DFT results

Q: What does GGA-PBEsol give for neutral N at an interstitial site in TiPt6In [P4/mmm, tetragonal] (32-atom cell, μ_i = μ_i(pure element))?
A: The formation energy is 2.37 eV.

Task: estimate the GGA-PBEsol result for a neutral Fe-on-Al antisite (next to 10 Fe) in Fe10GaAl5 [C2] (32-atom cell, from the pure elements).
Answer: formation energy 1.01 eV

Task: estimate the GGA-PBEsol result for a neutral C vacancy (next to 1 Ge and 3 Si) in Ge5Si5C2 [P1] (24-atom cell, from the pure elements) (remark: doubtful: a label or description may not fit the structure that was computed).
Answer: formation energy -1.23 eV

Q: What does PET-OMAD-S (machine-learned potential) give for the neutral Pt vacancy (site 3 of 3) in La2ScPt4Al3 [P-4m2, tetragonal] (30-atom cell, μ_i = μ_i(pure element))?
A: The formation energy is 2.88 eV.

Task: estimate the r²SCAN result for the neutral Ta vacancy (site 3 of 3) in HfTa5Mo6 [Immm, orthorhombic] (24-atom cell, μ_i = μ_i(pure element)).
Answer: formation energy 4.88 eV

Q: What does rVV10 give for the neutral S vacancy (site 2 of 6) in ordered SnS1.2Se0.8 [P3m1, trigonal] (45-atom cell, μ_i = μ_i(pure element))?
A: The formation energy is 1.16 eV.

Q: What does PBEsol+D3(BJ) give for neutral H at an interstitial site in Sr3Ca2Al5Sn [P-6m2, hexagonal] (33-atom cell, μ_i = μ_i(pure element)) (remark: doubtful: it includes the strain energy of another functional's geometry)?
A: The formation energy is -0.43 eV.

Q: What does r²SCAN give for a neutral Pd vacancy (site 2 of 5) in ZrPd14In [P4/mmm] (32-atom cell, from the pure elements)?
A: The formation energy is 1.11 eV.

Q: What does HSE give for a neutral Nb-on-Pt antisite defect (next to 12 Pt) in NbPt7 [C2/m, monoclinic] (32-atom supercell, Pt-rich conditions) (remark: doubtful: it includes the strain energy of another functional's geometry)?
A: The formation energy is 1.05 eV.

Q: What does SG4 give for the neutral As vacancy in ordered In0.25Ga0.75As0.25Sb0.75 [Pmm2, orthorhombic] (32-atom cell, μ_i = μ_i(pure element))?
A: The formation energy is 2.18 eV.

Task: estimate the PET-OMat-S (machine-learned potential) result for a neutral N interstitial in Ga2Al4N5P [P3m1, trigonal] (36-atom cell, μ_i = μ_i(pure element)).
Answer: formation energy -0.43 eV

Q: What does optB88-vdW give for a neutral Ca-on-Mn antisite defect in SrCaMnO4 [I4mm, tetragonal] (28-atom cell, μ_i = μ_i(pure element)) (remark: doubtful: it includes the strain energy of another functional's geometry)?
A: The formation energy is 2.90 eV.

Task: estimate the PET-OMAD-S (machine-learned potential) result for a neutral Si interstitial in Ba2Pt3ZnSi4 [P-4m2] (30-atom cell, from the pure elements).
Answer: formation energy 1.11 eV

Task: estimate the PET-OMAD-S (machine-learned potential) result for the neutral Ir vacancy in V6IrGe [Pm-3, cubic] (32-atom cell, μ_i = μ_i(pure element)).
Answer: formation energy 4.87 eV

Task: estimate the MACE-MPA-0 (machine-learned potential) result for a neutral Hg-on-Mg antisite defect (site 2 of 2) in Mg2Cd4HgSe7 [R3m, rhombohedral] (42-atom cell, μ_i = μ_i(pure element)).
Answer: formation energy 2.07 eV

Task: estimate the GGA-PBEsol result for a neutral Ga-on-Ca antisite defect (next to 12 Ag and 4 Ca) in Ca3Ag8Ga [Cm, monoclinic] (36-atom cell, μ_i = μ_i(pure element)).
Answer: formation energy 0.83 eV